DFT results

wurtzite GaN (P63mc), Sc on Ga's site next to a vacancy of N, charge +2, spin 1/2, about Cs symmetry, nucleus: Ga with 4 N at 1.93 to 2.00 Å, 5.52 Å from the atom with the most spin, mean of 2 alike | HSE06 (remark: rough, as it's sensitive to the k-mesh; the isotropic part lacks core polarization) | gallium-69 contact hyperfine constant: 26.4 MHz | ⁶⁹Ga anisotropic hyperfine parameter b (A∥ = a + 2b): 2.02 MHz
monoclinic gallium oxide, titanium-fluorine pair (Ti(Ga)–F(O)), charge +1, spin 1/2, on the O site with 3 Ga at a mean 1.91 Å and the Ga site with 6 O at a mean 2.00 Å, about C1 symmetry, nucleus: Ga with 6 O at 1.93 to 2.09 Å, 3.03 Å from the atom with the most spin | PBEsol on HSE06 geometries (remark: the isotropic part lacks core polarization) | gallium-69 contact hyperfine constant: 309 MHz | ⁶⁹Ga anisotropic hyperfine parameter b (A∥ = a + 2b): 1.46 MHz
zinc-blende gallium arsenide, iridium in an interstitial position (Ir(i)), charge +2, spin 1/2, about Cs symmetry, nucleus: Ga with 4 As at 2.44 to 2.47 Å, 4.1 Å from the atom with the most spin, mean of 2 alike | DD-PBE0 on HSE06 geometries (remark: the isotropic part lacks core polarization) | gallium-69 contact hyperfine constant: 88.1 MHz | ⁶⁹Ga anisotropic hyperfine parameter b (A∥ = a + 2b): 7.07 MHz